First-principles data

According to GGA-PBEsol, CaHfIrAl [F-43m] has a refractive index at 193 nm of 1.386, an extinction coefficient at 193 nm of 2.224, a long-wavelength refractive index (mean over directions) of 4.598 and a birefringence (extraordinary less ordinary index) of 0.000. At the GGA-PBEsol level, tetragonal barium mercury fluoride BaHgF₄ [P4/mmm, No. 123] shows a refractive index at 193 nm of 1.491, a long-wavelength refractive index (mean over directions) of 1.736 and a birefringence (extraordinary less ordinary index) of -0.030. According to GGA-PBEsol, KRbHgTe [F-43m] has a refractive index at 193 nm of 1.667, an extinction coefficient at 193 nm of 1.282, a long-wavelength refractive index (mean over directions) of 2.599 and a birefringence (extraordinary less ordinary index) of 0.000. At the r²SCAN level, B2 RhAl [Pm3̄m, No. 221] (remark: doubtful: two programs disagree under PBEsol) shows a refractive index at 193 nm of 2.926. At the r²SCAN level, tetragonal Pt-Al compound PtAl [P4/nmm, No. 129] (remark: doubtful: two programs disagree under PBEsol) shows a refractive index at 193 nm of 1.907. At the GGA-PBEsol level, tetragonal GeBiO₂I [I4mm, No. 107] shows a refractive index at 193 nm of 1.741, an extinction coefficient at 193 nm of 1.966 and a long-wavelength refractive index (mean over directions) of 2.856.